Simulation summary

Task: estimate the optB88-vdW result for In substituting for Sc in ScS (space group P63/mmc) (1 in 16) (remark: doubtful: it includes the strain energy of another functional's geometry).
Answer: energy of substitution 4.3 eV

Task: estimate the SevenNet-0 (machine-learned potential) result for substitutional Mn on the Ni site (Mn_Ni) (next to 9 Ni and 3 Si) in Ni₅Si (space group P6̄2m, no. 189) (1 in 30).
Answer: energy of substitution 0.1 eV

Q: What does vdW-DF3-opt2 give for Ti substituting for Hf in HfGeO4 (space group P4/nbm) (1 in 8)?
A: The energy of substitution is 2.5 eV.

Q: What does r2SCAN meta-GGA give for substitutional P on the As site (P_As) in ScZr₂As (space group Cmcm, no. 63) (1 in 6)?
A: The energy of substitution is -0.3 eV.

Task: estimate the HSE06 hybrid DFT result for substitutional Au on the Cd site (Au_Cd) in BeCd₄Te₅ (space group I4̄, no. 82) (1 in 12) (remark: doubtful: it includes the strain energy of another functional's geometry).
Answer: energy of substitution 1.9 eV

Task: estimate the vdW-DF2 result for Au substituting for Cu in ScCoCuSn (space group F-43m) (1 in 8).
Answer: energy of substitution 0.0 eV

Task: estimate the HSE06 hybrid DFT result for substitutional Mo on the vanadium site (Mo_V) (next to 1 Rh and 13 V) in V₇Rh (space group I4/mmm, no. 139) (1 in 28) (remark: doubtful: it includes the strain energy of another functional's geometry).
Answer: energy of substitution -0.1 eV

Q: What does HSE06 hybrid DFT give for Ba substituting for La in LaAu5 (space group P6/mmm) (1 in 6) (remark: doubtful: it includes the strain energy of another functional's geometry)?
A: The energy of substitution is 0.3 eV.